Calculated properties

Calculations on orthorhombic Ni$_{3}$Al$_{2}$Si (space group Cmcm) (ion: H, by: interstitial, directions: 1) with r²SCAN (on a learned potential's structures, which DFT didn't relax again where its forces were small, with any size correction from that potential's own relaxations) yield a migration barrier for interstitial H along the easiest path of 0.57 eV.